Relaxed structures from a DFT study of Ni(CO) adsorbed on Ni-terminated δ-Ni2Si(100) (axes b < a < c) precovered with 5.7 CO per nm²

They can include metastable forms and reference structures, such as a clean host or a free molecule. Learned potentials proposed many of the starting structures, and made any amorphous part.

A slab (C7Ni49O7Si24), relaxed in rev-vdW-DF2 with the first 32 atoms held:
87
Lattice="10.2355 0 0 -0.551 10.2207 0 0 0 22.5" pbc="T T F"
Ni 0.311 1.679 6
Ni 7.85 4.234 6
Ni 5.154 6.789 6
Ni 2.457 9.344 6
Ni 4.737 0.949 6.646
Ni 2.041 3.504 6.646
Ni 9.58 6.059 6.646
Ni 6.883 8.614 6.646
Si 9.008 0.055 6.872
Si 6.311 2.61 6.872
Si 3.615 5.165 6.872
Si 0.918 7.72 6.872
Si 2.542 1.332 7.232
Si -0.155 3.887 7.232
Si 7.384 6.443 7.232
Si 4.687 8.998 7.232
Ni 8.507 2.226 7.459
Ni 5.81 4.782 7.459
Ni 3.114 7.337 7.459
Ni 0.417 9.892 7.459
Ni 6.777 0.401 8.104
Ni 4.081 2.956 8.104
Ni 1.384 5.511 8.104
Ni 8.923 8.067 8.104
Ni 0.762 2.154 8.508
Ni 8.3 4.709 8.508
Ni 5.604 7.264 8.508
Ni 2.907 9.819 8.508
Ni 9.268 0.329 9.154
Ni 6.571 2.884 9.154
Ni 3.874 5.439 9.154
Ni 1.178 7.994 9.154
Si 4.999 1.224 9.345
Si 2.306 3.778 9.328
Si 9.846 6.34 9.317
Si 7.142 8.894 9.328
Si 8.74 2.488 9.74
Si 6.059 5.029 9.74
Si 3.355 7.564 9.78
Si 0.631 10.145 9.78
Ni 2.788 1.599 9.942
Ni 0.08 4.142 9.9
Ni 7.625 6.691 9.9
Ni 4.94 9.258 9.942
Ni 1.784 5.925 10.573
Ni 9.315 8.488 10.573
Ni 7.263 0.917 10.668
Ni 4.57 3.469 10.668
Ni 2.491 9.38 10.921
Ni 0.267 1.735 11.05
Ni 5.212 6.748 11.05
Ni 7.824 4.206 11.066
Ni 2.019 3.463 11.55
Ni 9.571 6.05 11.537
Ni 6.843 8.59 11.55
Ni 4.714 0.924 11.567
Si 8.936 0.001 12.151
Si 6.258 2.554 12.156
Si -0.165 3.896 12.192
Si 3.565 5.09 12.151
Si 7.393 6.432 12.191
Ni 3.096 7.289 12.182
Ni 0.371 9.872 12.182
Si 2.505 1.312 12.29
Si 0.881 7.681 12.334
Si 4.669 8.96 12.29
Ni 8.515 2.251 12.609
Ni 5.834 4.791 12.609
Ni 6.738 0.355 13.018
Ni 4.037 2.915 13.018
Ni 1.363 5.479 12.977
Ni 8.892 8.044 12.977
Ni 2.622 9.518 13.283
C 8.739 2.496 14.349
C 6.066 5.029 14.349
C 1.317 5.39 14.745
C 8.802 7.994 14.745
C 6.62 0.153 14.777
C 3.84 2.788 14.777
C 2.652 9.551 15.052
O 8.875 2.657 15.481
O 6.218 5.175 15.48
O 6.546 0.014 15.916
O 3.705 2.708 15.916
O 1.285 5.344 15.893
O 8.755 7.96 15.892
O 2.645 9.544 16.201

A slab (C7Ni49O7Si24), relaxed in rev-vdW-DF2 with the first 32 atoms held:
87
Lattice="10.2355 0 0 -0.551 10.2207 0 0 0 22.5" pbc="T T F"
Ni 0.311 1.679 6
Ni 7.85 4.234 6
Ni 5.154 6.789 6
Ni 2.457 9.344 6
Ni 4.737 0.949 6.646
Ni 2.041 3.504 6.646
Ni 9.58 6.059 6.646
Ni 6.883 8.614 6.646
Si 9.008 0.055 6.872
Si 6.311 2.61 6.872
Si 3.615 5.165 6.872
Si 0.918 7.72 6.872
Si 2.542 1.332 7.232
Si -0.155 3.887 7.232
Si 7.384 6.443 7.232
Si 4.687 8.998 7.232
Ni 8.507 2.226 7.459
Ni 5.81 4.782 7.459
Ni 3.114 7.337 7.459
Ni 0.417 9.892 7.459
Ni 6.777 0.401 8.104
Ni 4.081 2.956 8.104
Ni 1.384 5.511 8.104
Ni 8.923 8.067 8.104
Ni 0.762 2.154 8.508
Ni 8.3 4.709 8.508
Ni 5.604 7.264 8.508
Ni 2.907 9.819 8.508
Ni 9.268 0.329 9.154
Ni 6.571 2.884 9.154
Ni 3.874 5.439 9.154
Ni 1.178 7.994 9.154
Si 5.003 1.23 9.317
Si 2.3 3.784 9.328
Si 9.841 6.335 9.344
Si 7.149 8.888 9.328
Si 3.347 7.599 9.74
Si 0.666 10.139 9.74
Si 8.748 2.454 9.78
Si 6.024 5.035 9.781
Ni 2.784 1.581 9.899
Ni 0.098 4.148 9.942
Ni 7.63 6.709 9.943
Ni 4.923 9.252 9.9
Ni 7.177 0.815 10.573
Ni 4.473 3.378 10.573
Ni 1.87 6.028 10.668
Ni 9.413 8.58 10.668
Ni 7.884 4.27 10.921
Ni 0.37 1.639 11.049
Ni 5.109 6.845 11.05
Ni 2.431 9.317 11.065
Ni 4.729 0.94 11.537
Ni 2.002 3.481 11.549
Ni 6.862 8.574 11.549
Ni 9.558 6.035 11.567
Si 8.408 10.202 12.15
Si 2.552 1.323 12.191
Ni 8.489 2.18 12.182
Ni 5.765 4.761 12.183
Si 3.544 5.112 12.151
Si 0.865 7.665 12.157
Si 4.678 9.006 12.191
Si 6.274 2.571 12.335
Si -0.171 3.85 12.29
Si 7.348 6.423 12.291
Ni 3.122 7.363 12.609
Ni 0.442 9.903 12.608
Ni 6.758 0.369 12.977
Ni 4.05 2.934 12.977
Ni 1.347 5.466 13.018
Ni 8.881 8.027 13.018
Ni 8.019 4.41 13.283
C 3.344 7.615 14.349
C 0.672 10.149 14.348
C 6.71 0.276 14.744
C 3.961 2.878 14.745
C 1.241 5.263 14.778
C 8.687 7.906 14.778
C 8.067 4.453 15.052
O 1.373 0.081 15.478
O 3.478 7.783 15.479
O 6.677 0.228 15.892
O 3.916 2.839 15.892
O 1.179 5.123 15.917
O 8.554 7.832 15.917
O 8.077 4.456 16.201

A slab (C7Ni49O7Si24), relaxed in rev-vdW-DF2 with the first 32 atoms held:
87
Lattice="10.2355 0 0 -0.551 10.2207 0 0 0 22.5" pbc="T T F"
Ni 0.311 1.679 6
Ni 7.85 4.234 6
Ni 5.154 6.789 6
Ni 2.457 9.344 6
Ni 4.737 0.949 6.646
Ni 2.041 3.504 6.646
Ni 9.58 6.059 6.646
Ni 6.883 8.614 6.646
Si 9.008 0.055 6.872
Si 6.311 2.61 6.872
Si 3.615 5.165 6.872
Si 0.918 7.72 6.872
Si 2.542 1.332 7.232
Si -0.155 3.887 7.232
Si 7.384 6.443 7.232
Si 4.687 8.998 7.232
Ni 8.507 2.226 7.459
Ni 5.81 4.782 7.459
Ni 3.114 7.337 7.459
Ni 0.417 9.892 7.459
Ni 6.777 0.401 8.104
Ni 4.081 2.956 8.104
Ni 1.384 5.511 8.104
Ni 8.923 8.067 8.104
Ni 0.762 2.154 8.508
Ni 8.3 4.709 8.508
Ni 5.604 7.264 8.508
Ni 2.907 9.819 8.508
Ni 9.268 0.329 9.154
Ni 6.571 2.884 9.154
Ni 3.874 5.439 9.154
Ni 1.178 7.994 9.154
Si 5.007 1.225 9.308
Si 2.294 3.783 9.309
Si 9.844 6.329 9.343
Si 7.148 8.891 9.32
Si 6.051 5.059 9.698
Si 0.668 10.156 9.728
Si 8.721 2.455 9.8
Si 3.341 7.576 9.794
Ni 2.807 1.611 9.896
Ni 0.061 4.11 9.944
Ni 7.645 6.718 9.924
Ni 4.918 9.236 9.905
Ni 7.178 0.812 10.576
Ni 1.779 5.935 10.556
Ni 4.593 3.464 10.671
Ni 9.422 8.582 10.671
Ni 7.733 4.259 11.012
Ni 0.362 1.64 11.055
Ni 5.214 6.743 11.066
Ni 2.418 9.397 11.054
Ni 4.731 0.925 11.519
Ni 2.028 3.478 11.53
Ni 6.862 8.586 11.536
Ni 9.564 5.994 11.564
Si 3.575 5.112 12.091
Si 0.859 7.657 12.145
Si 2.527 1.305 12.17
Ni 8.491 2.197 12.204
Si 6.261 2.559 12.222
Si 7.369 6.417 12.225
Ni 3.106 7.335 12.197
Si 4.68 8.986 12.224
Si 8.404 10.207 12.159
Si -0.106 3.837 12.298
Ni 0.428 9.89 12.629
Ni 5.774 4.794 12.692
Ni 6.754 0.375 12.974
Ni 4.011 2.869 13.007
Ni 1.428 5.511 12.96
Ni 8.867 8.005 13.014
Ni 8.216 4.461 13.368
C 5.678 5.102 14.428
C 0.632 10.11 14.376
C 6.721 0.356 14.744
C 3.795 2.608 14.747
C 1.545 5.525 14.726
C 8.629 7.861 14.768
C 8.614 4.28 15.087
O 1.309 0.018 15.512
O 5.54 5.345 15.545
O 6.708 0.36 15.893
O 3.652 2.421 15.872
O 1.653 5.549 15.87
O 8.465 7.766 15.902
O 8.9 4.112 16.187

A slab (C6Ni48O6Si24), relaxed in rev-vdW-DF2 with the first 32 atoms held:
84
Lattice="10.2355 0 0 -0.551 10.2207 0 0 0 22.5" pbc="T T F"
Ni 0.311 1.679 6
Ni 7.85 4.234 6
Ni 5.154 6.789 6
Ni 2.457 9.344 6
Ni 4.737 0.949 6.646
Ni 2.041 3.504 6.646
Ni 9.58 6.059 6.646
Ni 6.883 8.614 6.646
Si 9.008 0.055 6.872
Si 6.311 2.61 6.872
Si 3.615 5.165 6.872
Si 0.918 7.72 6.872
Si 2.542 1.332 7.232
Si -0.155 3.887 7.232
Si 7.384 6.443 7.232
Si 4.687 8.998 7.232
Ni 8.507 2.226 7.459
Ni 5.81 4.782 7.459
Ni 3.114 7.337 7.459
Ni 0.417 9.892 7.459
Ni 6.777 0.401 8.104
Ni 4.081 2.956 8.104
Ni 1.384 5.511 8.104
Ni 8.923 8.067 8.104
Ni 0.762 2.154 8.508
Ni 8.3 4.709 8.508
Ni 5.604 7.264 8.508
Ni 2.907 9.819 8.508
Ni 9.268 0.329 9.154
Ni 6.571 2.884 9.154
Ni 3.874 5.439 9.154
Ni 1.178 7.994 9.154
Si 5.003 1.229 9.293
Si 2.303 3.783 9.299
Si 9.839 6.333 9.306
Si 7.147 8.891 9.299
Si 8.739 2.481 9.735
Si 6.052 5.028 9.735
Si 3.344 7.573 9.796
Si 0.64 10.135 9.796
Ni 2.793 1.597 9.893
Ni 0.074 4.13 9.896
Ni 7.614 6.684 9.896
Ni 4.938 9.263 9.893
Ni 1.768 5.937 10.564
Ni 9.327 8.473 10.564
Ni 7.272 0.909 10.672
Ni 4.561 3.477 10.672
Ni 0.244 1.697 11.075
Ni 7.787 4.167 11.08
Ni 5.175 6.723 11.075
Ni 2.491 9.381 11.055
Ni 4.72 0.93 11.496
Ni 2.006 3.46 11.502
Ni 9.519 5.995 11.514
Ni 6.841 8.577 11.502
Si 2.488 1.29 12.179
Si 6.237 2.532 12.16
Si -0.191 3.852 12.187
Si 3.538 5.082 12.164
Si 7.35 6.404 12.187
Ni 3.062 7.297 12.232
Si 0.82 7.617 12.18
Si 4.648 8.941 12.179
Ni 0.38 9.839 12.232
Si 8.378 10.194 12.164
Ni 8.487 2.21 12.632
Ni 5.795 4.761 12.632
Ni 6.682 0.306 12.995
Ni 3.991 2.856 12.995
Ni 1.337 5.445 12.951
Ni 8.859 8.016 12.951
C 8.683 2.45 14.376
C 6.023 4.971 14.376
C 6.467 0.103 14.742
C 3.8 2.631 14.742
C 1.276 5.375 14.718
C 8.789 7.952 14.718
O 8.798 2.607 15.51
O 6.173 5.095 15.51
O 3.667 2.479 15.873
O 1.239 5.327 15.866
O 8.741 7.913 15.865
O 5.771 10.184 15.873
